First-principles data

formula	system	functional	remark	XPS chemical shift of Zr 3d5/2 from the substrate component [eV]	Zr 3d5/2 XPS shift due to initial-state effects, measured from the substrate's own peak [eV]	relaxation contribution to the Zr 3d5/2 chemical shift with respect to the substrate peak [eV]
bare monoclinic ZrO2(-111)	surface Zr atom (bonded to 6 O, and to Se of the adsorbate; 0.8 Å below the adsorbate-free surface's top heavy atom; one of 2 alike) beside reacted H2Se (split into HSe (on Zr) and H (on O)), coverage 0.75 per nm²	r2SCAN ΔSCF on r2SCAN+rVV10 geometries	its lab check passed, but had no case like this; other products may be lower; less sure for a transition metal in a compound	-0.24	-0.21	-0.03